First-principles data

With transition-state theory with Eckart tunneling on PBE0-D3(BJ)//ωB97X-D3(BJ), we obtain for the gas-phase protolysis Pt(MeCp)(CH3)3 + N2H4 → Pt(NH2NH)(MeCp)(CH3)2 + CH4 (remark: the same calculation in ωB97M-V missed its lab check on rates) a log10 k_HPL at 400 °C (k in cm³/molecule/s) of -27.5.
With rev-vdW-DF2, we obtain for the reaction AlH3(N(CH3)3)* → AlH3* + N(CH3)3* on Ru(0001) precovered with 1.3 hfac per nm² (1.59 nm² cell, hfac: hexafluoroacetylacetonate) (remark: this method missed its lab check on clean surfaces' barriers) an energy of the activated complex relative to the reactant in the gas phase of -2.73 eV.